DFT results

Crystal	Symmetry	Case	Method	Remark	CBM effective mass [m_0]
Mg2CuAlSe4	I-42m	-	SCAN	-	0.18
C7H4Cl2O	P2_1	+3% equibiaxial strain in (001)	HSE06+D3	doubtful: the result may have an error that comes from the set-up or the analysis	4.38